First-principles data

We ran r2SCAN on SrAu4GaAl8 (P4mm) and found that its mean Bader effective charge Q<sub>B</sub> of Sr is 1.38 e, its mean Bader effective charge Q<sub>B</sub> of Au is -3.40 e, its mean Bader effective charge Q<sub>B</sub> of Ga is -1.51 e and its mean Bader effective charge Q<sub>B</sub> of Al is 1.71 e.